First-principles data

NaMn2CrF8 (No. 65) / r2SCAN+U / mean combined spin moment of each Mn atom and the polarization it induces: 5 Bohr magnetons / mean combined spin moment of each Cr atom and the polarization it induces: 3 Bohr magnetons
PtCu2Au6 (C2/m) / r²SCAN / real part of the dielectric function at 633 nm: -8.6 / ε″(633 nm): 12
Y2RhCu3Ge4 (No. 115) / r²SCAN / NN Cu–Ge separation: 2.35 Å / NN Rh–Ge separation: 2.45 Å / NN Y–Cu separation: 3.14 Å
La2YSnO (No. 123) / r²SCAN / volume-normalized absorption cross section of a small nanosphere in water (400–700 nm): 20 μm²/μm³ / volume-normalized absorption cross section of a small nanosphere in water (700–1350 nm): 8.7 μm²/μm³
Ba6Bi2NS (No. 225) / r2SCAN+rVV10 / 5d-projected local density of states at the Fermi level per eV per barium atom: 0.70 / 6s-projected local density of states at the Fermi level per eV per bismuth atom: 0.025 / 6p-projected local density of states at the Fermi level per eV per bismuth atom: 0.044 / 2p-projected local density of states at the Fermi level per eV per nitrogen atom: 0.023 / 3p-projected local density of states at the Fermi level per eV per sulfur atom: 0.013
Zr5Sn3S (P63/mcm) / r²SCAN / intraband plasma frequency: 2.43 eV / root-mean-square Fermi velocity: 3.46 ×10⁵ m/s / interconnect figure of merit ρλ: 32.1 ×10⁻¹⁶ Ω m² / minimum plasma frequency: 2.02 eV / max. plasma freq.: 3.10 eV / figure of merit ρλ along the optimal transport axis: 20.6 ×10⁻¹⁶ Ω m²
Na2CeInS4 (No. 10) / r²SCAN / cell volume per atom: 23.0 Å3/atom
MgAg5 (No. 12) / r²SCAN / density of states at the Fermi energy: 0.27 per eV per atom
PdIn2 (No. 140) / r²SCAN / real part of the dielectric function at 633 nm: -13 / ε″(633 nm): 11
BaHgSbH (No. 156) / r2SCAN+rVV10 shifted to the HSE06 gap / ordinary index n_o at 589 nm (E ⊥ c): 3.69 / c-axis refractive index at 589 nm: 3.56
Ta6Mo (No. 139) / r²SCAN / intraband plasma frequency: 7.33 eV / root-mean-square Fermi velocity: 5.74 ×10⁵ m/s / interconnect figure of merit ρλ: 5.59 ×10⁻¹⁶ Ω m² / minimum plasma frequency: 5.99 eV / max. plasma freq.: 7.92 eV / figure of merit ρλ along the optimal transport axis: 4.74 ×10⁻¹⁶ Ω m²
AlCrO2Cl2 (No. 25) / r2SCAN+U+rVV10 / number of electrons in occupied 3p states per Al atom: 0.7 / band center ε_3p − E_VBM of occupied Al states: -4.83 eV / number of electrons in occupied 3d states per Cr atom: 4.2 / band center ε_3d − E_VBM of occupied Cr states: -2.64 eV / number of electrons in occupied 2p states per O atom: 5.1 / band center ε_2p − E_VBM of occupied O states: -4.34 eV
BaYPd2Ga2 (No. 164) / r²SCAN / formation energy from the elements: -0.79 eV per atom
Fe3Sb(PO4)4 (Pm) / r2SCAN+U / bulk modulus B_0: 46 GPa
Rh4IrPt3 (No. 12), Ir-193 Mossbauer data / r²SCAN / isomeric shift of iridium referred to Ir metal: 0.25 mm/s
CuAmSe2 (No. 156) / r²SCAN / formation energy from the elements: -1.18 eV per atom